We ran HSE06 on a Hg_Al center in 2H-AlN (charge +1, spin 1, about Cs symmetry, nucleus: Al with 4 N at 1.88 to 1.90 Å, 1.9 Å from the atom with the most spin) (remark: the isotropic part lacks core polarization) and found that its smallest-magnitude principal value of the ²⁷Al hyperfine tensor is -8.62 MHz, its aluminum-27 A-tensor principal value ranked second by magnitude is -9.72 MHz and its largest-magnitude principal value of the ²⁷Al hyperfine tensor is -10.1 MHz.

We ran HSE06 on Ir on Al's site in α-Al2O3 (R-3c) (charge +2, spin 1, about C1 symmetry, nucleus: Al with 6 O at 1.79 to 2.12 Å, 2.89 Å from the atom with the most spin) (remark: the isotropic part lacks core polarization) and found that its smallest-magnitude principal value of the ²⁷Al hyperfine tensor is 3.89 MHz, its aluminum-27 A-tensor principal value ranked second by magnitude is 4.14 MHz and its largest-magnitude principal value of the ²⁷Al hyperfine tensor is 7.19 MHz.